Calculated properties

formula; symmetry; theory; formation energy [eV per atom]
Ba₂YMn₃O₇; Pmmm, orthorhombic; GGA-PBEsol; -2.36
SrLa₃Te₄; Cmmm, orthorhombic; r2SCAN+rVV10; -1.86
dolomite-type BaTi(BO₃)₂; -; r²SCAN; -3.05
orthorhombic LaScO₃; Pnma, orthorhombic; r2SCAN+rVV10; -3.90